Simulation summary

(2×1) reconstruction of clean Si(001), band of the antisymmetric stretch of H bonded to two Si (one mode per cell) at the reacting site after the step Si2H6(g) → Si2H5* + H* (at the two atoms of one dimer (bare Si and bare Si)), A_cell = 2.4 nm² / GGA-PBEsol (remark: not checked against measurements; the product may have lower forms; rough, from few k-points) / IR intensity per cell summed over both in-plane directions: 830 km/mol